Q: What does r2SCAN+rVV10 give for orthorhombic BaMgS2 (space group Cmcm, orthorhombic) (remark: elastically unstable)?
A: The C11 is 107 GPa, the C12 is 45.9 GPa, the C13 is 25.0 GPa, the C22 is 95.8 GPa, the C23 is 27.6 GPa and the C33 is 75.8 GPa.

Task: estimate the r2SCAN+rVV10 result for monoclinic AuCuTe4 (space group P2/c, monoclinic).
Answer: C44 32.7 GPa, C55 24.9 GPa, C66 22.6 GPa, C15 1.0 GPa, C25 -0.4 GPa and C35 -2.9 GPa

Task: estimate the r²SCAN result for cubic Bi2O7Pd2 (space group Fd-3m, cubic).
Answer: C11 277 GPa, C12 140 GPa and C44 85.0 GPa

Q: What does r²SCAN give for La6RhIr2Pd (space group R3)?
A: The C15 is 1.6 GPa.

Q: What does r²SCAN give for rhombohedral Na3Ir(NO2)6 (sodium hexanitroiridate(III)) (space group R-3m, rhombohedral)?
A: The C11 is 60.7 GPa, the C12 is 31.4 GPa, the C13 is 24.1 GPa, the C33 is 61.9 GPa, the C44 is 23.9 GPa and the C14 is 6.2 GPa.

Q: What does r²SCAN give for trigonal BaO6PtRh (space group P312, trigonal)?
A: The C11 is 179 GPa, the C12 is 101 GPa, the C13 is 64.8 GPa, the C33 is 111 GPa, the C44 is 34.0 GPa and the C15 is 13.0 GPa.

Q: What does r²SCAN give for monoclinic Au4Sn2Sr3 (space group C2/m, monoclinic)?
A: The C44 is 24.8 GPa, the C55 is 22.3 GPa, the C66 is 25.5 GPa, the C15 is -5.8 GPa, the C25 is -9.0 GPa and the C35 is -9.0 GPa.

Q: What does r2SCAN+rVV10 give for rhombohedral NaNdSe2 (space group R-3m, rhombohedral)?
A: The C11 is 91.4 GPa, the C12 is 24.7 GPa, the C13 is 22.8 GPa, the C33 is 55.5 GPa, the C44 is 24.2 GPa and the C14 is 5.2 GPa.

Task: estimate the r2SCAN+rVV10 result for monoclinic Nb2PtS6 (space group C2/m, monoclinic).
Answer: C44 29.7 GPa, C55 19.1 GPa, C66 11.8 GPa, C15 5.0 GPa, C25 3.3 GPa and C35 20.4 GPa

Q: What does r²SCAN give for monoclinic Al3Ca3Ga (space group C2/m, monoclinic)?
A: The C11 is 82.5 GPa, the C12 is 31.1 GPa, the C13 is 23.3 GPa, the C22 is 59.0 GPa, the C23 is 36.2 GPa and the C33 is 79.9 GPa.

Task: estimate the r2SCAN+U result for triclinic GeLaMnO5 (space group P-1, triclinic).
Answer: C11 197 GPa, C12 99.2 GPa, C13 79.1 GPa, C22 210 GPa, C23 72.3 GPa and C33 228 GPa

Task: estimate the r²SCAN result for cubic Co7Mn9 (space group Pm-3m, cubic).
Answer: C11 277 GPa, C12 119 GPa and C44 129 GPa